Simulation summary

Crystal	Symmetry	System	Method	Substitutional energy [eV]
CdSnAsSb	Cc	Zn substituting for Cd, 1 in 8	PBEsol	-0.08